Simulation summary

hcp cobalt, (0001) biaxial strain, ε = +1.6% by WC -> net spin moment 1.61 Bohr magnetons per atom [measured: unstrained Co (P63/mmc): saturation moment per atom 1.72 μB (from saturation magnetisation)]
Co6MoAl [P-6m2] by revPBE -> net spin moment 0.62 Bohr magnetons per atom
MnPt [P4/mmm], (110) biaxial strain, ε = -0.5% by PBEsol (remark: not the ground state) -> net spin moment 2.12 Bohr magnetons per atom
Ru2SrBaO6 [P4/mmm] by PBE -> net spin moment 0.37 Bohr magnetons per atom
Heusler SnRh2Mn [Fm-3m] by PW91 -> net spin moment 1.18 Bohr magnetons per atom [measured: saturation moment per atom 0.775 μB (L21, spontaneous magnetisation at 4.2 or 5 K)]
Sb2MnO5 [Cmc21] by r2SCAN -> net spin moment 0.00 Bohr magnetons per atom
PtCo2Fe3 [P-3m1], [11-20]–[0001] shear strain: +2.25% by PBEsol -> net spin moment 2.03 Bohr magnetons per atom
vanadium diselenide (VSe2) [P-3m1], [11-20]–[1-100] shear strain: +4.5% by PBE+D3(BJ) -> net spin moment 0.00 Bohr magnetons per atom
K2VS2O7 [P21212] by PBE+U -> net spin moment 0.25 Bohr magnetons per atom
V5Bi3O14 [Cm] by PBE+U -> net spin moment 0.09 Bohr magnetons per atom
FeMn3Si4 [R3] by SCAN -> net spin moment 0.88 Bohr magnetons per atom
Bi2ZrTiBr2, nanosheet by LDA (VWN) -> net spin moment 0.05 Bohr magnetons per atom
FeCrLa2O6 [P4/mmm] by vdW-DF-cx (remark: not the ground state) -> net spin moment 0.59 Bohr magnetons per atom
Sn2Co2MgS2 [C2/m], (001) biaxial strain, ε = -4.5% by PBE -> net spin moment 0.00 Bohr magnetons per atom
CoMnAs2 [Pmn21], at 8 GPa by LAK -> net spin moment 0.99 Bohr magnetons per atom
MnPS3 [C2/m], +1.5% uniaxial strain along [010] by r2SCAN -> net spin moment 0.00 Bohr magnetons per atom